Simulation summary

With r2SCAN, we obtain for Ca4IrPt (space group C2/c) a density of states within about 0.4 eV of the Fermi level of 0.419 states/eV per atom. With PBEsol, we obtain for the P_As defect (next to 6 Zr) in HfZrSbAs (space group P-3m1) (site fraction 1/8) a density of states within about 0.4 eV of the Fermi level of 0.288 states/eV per atom. Calculations on Co substituting for Ag in AgAlS2 (space group P3m1) (25% Co) with LDA yield a net spin moment of the cell of 2 μB and a largest spin moment on one atom of 1.572 μB. With r2SCAN, we obtain for Sr3CaPd4Cu2Ge6 (space group Cm) a density of states within about 0.4 eV of the Fermi level of 0.494 states/eV per atom and an energy of mixing from Ca2Pd2CuGe3 and Sr2Pd2CuGe3 in the Amm2 structure of 1.085 meV/atom. With HLE16, we obtain for the (111) surface of Sc2CrH6 (space group Fm-3m) (7.5 Å thick) an electron affinity of 3.24 eV. Calculations on MoSn4S10 (space group C2/m) with rVV10 (remark: without LO-TO splitting) yield a highest zone-center phonon of 302 cm-1. With HISS, we obtain for the (11-20) surface of Zr3NbC2N2 (space group P-6m2) (6.3 Å film) a theoretical band gap of 0.00 eV. With MACE-MPA-0 (machine-learned potential), we obtain for Fe11Si (space group Cmmm) a formation energy of -0.09 eV/atom.